DFT results

DFT (r2SCAN) gives Mg14SnSb (space group P-6m2, No. 187) a states at the Fermi level of 0.38 per eV per atom.

r2SCAN+U predicts that SrMnSeO6 (space group P312, No. 149) has a mean Bader charge (Sr) of 1.72 e, a mean Bader charge (Mn) of 2.01 e, a mean Bader charge (Se) of 2.92 e and a mean Bader charge (O) of -1.11 e.

DFT (r2SCAN) predicts that Ba2SrTcO6 (space group P21/c, No. 14) has a mean Bader charge (Ba) of 1.59 e, a mean Bader charge (Sr) of 1.57 e, a mean Bader charge (Tc) of 2.56 e and a mean Bader charge (O) of -1.22 e.

r2SCAN+rVV10 predicts that SrYTe2 (space group P4/mmm) has a volume of 32.2 Å³/atom.

hybrid DFT (HSE06) gives Rb2CrCl4F2 (space group Fmmm, No. 69) a calculated band gap of 1.85 eV.

DFT (r2SCAN) gives ordered HfCoIrGa0.5Al0.5 (space group P-4m2, No. 115) a plasma frequency of 3.46 eV, a rms Fermi velocity of 4.97 ×10⁵ m/s, a resistivity times mean free path of 21.5 ×10⁻¹⁶ Ω m², a lowest plasma frequency of 3.34 eV, a highest plasma frequency of 3.52 eV and a resistivity times mean free path along best axis of 21.1 ×10⁻¹⁶ Ω m².

DFT (r2SCAN) predicts that Nb2V3Ge (space group R-3m, No. 166) has a field gradient Vzz (Nb) of -3.21 ×10²¹ V/m², a field gradient's asymmetry (Nb) of 0.00, a quadrupole coupling size (Nb) of 24.8 MHz, a highest NQR line (Nb) of 4.14 MHz, a field gradient Vzz (V) of -1.67 ×10²¹ V/m² and a field gradient's asymmetry (V) of 0.82.

r2SCAN+rVV10 predicts that KNa2ScI6 (space group R3, No. 146) has a volume of 38.7 Å³/atom.

r2SCAN shifted to the HSE06 gap gives Ag2HgGeS4 (space group Pc, No. 7) a calculated onset above band gap of 0.05 eV, an onset of direct absorption at 10 per μm of 2.80 eV, a direct absorption at 589 nm of 5.8 per μm and an efficiency of an ideal solar cell 0.5 μm thick by direct absorption of 29.4 %.

DFT (r2SCAN) predicts that VMnPd4 (space group Pmmm, No. 47) has a field gradient Vzz (V) of 2.99 ×10²¹ V/m², a field gradient's asymmetry (V) of 0.46, a quadrupole coupling size (V) of 3.75 MHz, a highest NQR line (V) of 0.787 MHz, a field gradient Vzz (Mn) of 2.43 ×10²¹ V/m² and a field gradient's asymmetry (Mn) of 0.59.

DFT (r2SCAN) predicts that Sc5Sb4S (space group I4/mmm, No. 139) has a permittivity at 633 nm (ε1) of 8.6 and a permittivity at 633 nm (ε2) of 14.

DFT (r2SCAN) predicts that Rb2PaWO6 (space group Fm-3m, No. 225) has an absorption of a small sphere in water (400 to 700 nm) of 2.9 μm²/μm³ and an absorption of a small sphere in water (700 to 1350 nm) of 11 μm²/μm³.

r2SCAN+rVV10 gives MgCdSnCl6 (space group P-31c, No. 163) a mean Bader charge (Mg) of 1.74 e, a mean Bader charge (Cd) of 1.23 e, a mean Bader charge (Sn) of 1.40 e and a mean Bader charge (Cl) of -0.73 e.

DFT (r2SCAN) gives Zr3IrPtAuZn3 (space group P-6, No. 174) a permittivity at 633 nm (ε1) of 6.1 and a permittivity at 633 nm (ε2) of 25.

DFT (r2SCAN) predicts that CrSnS2 (space group R-3m, No. 166) has a volume of 20.9 Å³/atom.

r2SCAN+rVV10 gives HoAgTe2 (space group P-421m, No. 113) a field gradient Vzz (Ag) of 4.40 ×10²¹ V/m², a field gradient's asymmetry (Ag) of 0.00, a field gradient Vzz (Te) of 12.3 ×10²¹ V/m² and a field gradient's asymmetry (Te) of 0.90.